Simulation summary

A Sn atom (in C3H10NOSn; bonded to O, C and N, and to 2 O of the surface) of the adsorbed product of the step O-SnMe(NMe2)2* + H2O → O-SnMe(NMe2)(OH)* + HNMe2 (earlier: SnMe(NMe2)3 binds at O-H and loses NMe2 as HNMe2) on hydroxylated wurtzite ZnO(0001), with 5.6 bridging OH per nm² (coverage 0.92 per nm²) was studied in PBEsol ΔSCF on r²SCAN+rVV10 geometries (remark: its lab check passed, but had no case like this; the slab has an unscreened polarization field; the slab's own field lowers the top's lines by roughly 0.2 eV against the substrate's; its calibration, in a metal, may not carry over; the product may have lower forms), where its core-level Sn 3d5/2 binding energy (from the vacuum level of the adsorbate-free surface, calibrated to one measured line) equals 489.32 eV.